Calculations on intermetallic BaSc3Al8 in P3m1, no. 156 with PET-OMat-S (machine-learned potential) yield a lowest optical phonon at the zone centre (negative if imaginary) of 109.2 cm⁻¹.